DFT results

Mg4Zr3TiO12 (P-1) | rigid-ion Morse (force field) (remark: doubtful: the cell and its end members may not have kept one structure) | alloy formation enthalpy from the Pnma parent compounds MgTiO3 and MgZrO3 6.487 meV/atom